Calculated properties

MoSi2C3 (P63mc), neutral C vacancy (next to 3 Mo and 1 Si), 48-atom cell
functional: SOGGA
D(E) averaged from about 0.4 eV below to about 0.4 eV above EF: 0.333 states/eV per atom